DFT results

At the PBE+D3(BJ) level, monoclinic Ga2Sb2SeTe5 in Pm shows an average volume per atom of 27.6 Å^3/atom.

Experimentally, In0.5Al0.5N (alloy, wurtzite, P63mc) has an optical gap of 2.56 eV (film, sputtered on sapphire, degenerate n-type 10^20-10^21 cm-3, Burstein-Moss shifted). At the DFT (PBEsol) level, trigonal ordered In0.5Al0.5N in P3m1 (-0.5% biaxial strain parallel to (0001)) shows a calculated direct band gap of 0.912 eV.